{"formula": "amorphous HfO2 with 6.7 OH per nm²", "case": "reaction O-H* + HfCp(NMe2)3 → O-Hf(C5H5)(NMe2)2* + HNMe2 (HfCp(NMe2)3 = (cyclopentadienyl)tris(dimethylamido)hafnium) at a full inhibitor layer of benzotriazole (bound by benzotriazole + OH* → C6H4N3* + H2O; 4.2 per nm²), 1.19 nm² cell, gas at 10 Pa", "xc": "transition-state theory on optB88-vdW//r2SCAN+rVV10", "remark": "not checked against measurements; a surface atom is drawn up, over an unknown barrier; from a constrained structure, not a true saddle; one patch of a glass that a learned potential made; the final products' energy is unknown; with estimated vibrations", "log10 of net reaction events per site per second at 150 °C, disregarding competing reactions": -45.9, "log10 of net reaction events per site per second at 250 °C, disregarding competing reactions": -38.5, "log10 of net reaction events per site per second at 350 °C, disregarding competing reactions": -33.4}